DFT results

r2SCAN run on CdZn3Se2Te2 (11-20) surface (space group P3m1, no. 156), 4.2 Å thick layer finished: surface energy σ = 0.20 J/m²
PBEsol run on La3Pt8Zn (space group Cm, no. 8), V_{La}^× (next to 1 La, 12 Pt and 3 Zn), 36 atoms per supercell finished: mean outward relaxation of the nearest neighbours around the defect = -0.264 Å, largest displacement magnitude among host-lattice atoms = 1.248 Å
PBEsol+D3(BJ) run on MgB2S4 (100) surface (space group I4/m, no. 87), 13.5 Å thick layer finished: calculated minimum direct band gap = 2.242 eV
PBEsol run on RbAgInCl6 (space group C2, no. 5) finished: ΘD (elastic) = 142.7 K